First-principles data

ordered Ge0.75Si0.25O2 [C2], neutral vacancy on the Ge sublattice (V(Ge)) (site 2 of 2), 24-atom cell
functional: r2SCAN meta-GGA
net spin moment of the cell: 4 μB

ordered Na0.5Li0.5TaO3 [R3], W dopant on a Ta site (W(Ta)) (site 2 of 2), 1 in 8
functional: DFT (PBEsol)
remark: doubtful
net spin moment of the cell: 0.331 μB
largest spin moment on one atom: 0.160 μB